Calculations on the (20-21) surface of Ti2HgN (P63/mmc) with DFT (r2SCAN) yield a surface energy of 1.75 J/m². With r²SCAN+rVV10, we obtain for a (1 0 -2)-oriented BiBaSb surface (P2_1/m, #11) a surface energy of 0.48 J/m². Calculations on a (3 1 2)-oriented SnZnTi6 surface (Pm-3, #200) with DFT (r2SCAN) yield a surface energy of 1.87 J/m². With DFT (r2SCAN), we obtain for a (0 0 1)-oriented Ag2Mg3 surface (I4/mmm, #139) a surface energy of 0.78 J/m². With DFT (r2SCAN), we obtain for a (10-13)-oriented Cu2OsHf3 surface (P-3m1, #164) a surface energy of 2.05 J/m². With DFT (r2SCAN), we obtain for a (3 3 1)-oriented Ir7Rh surface (Fm-3m, #225) a surface energy of 2.89 J/m². Calculations on the (211) surface of half-Heusler LiMgP (F-43m) with r²SCAN+rVV10 yield a surface energy of 1.16 J/m². Calculations on a (1 1 4)-oriented Mn5SiB2 surface (I4/mcm, #140) with DFT (r2SCAN) yield a surface energy of 2.38 J/m².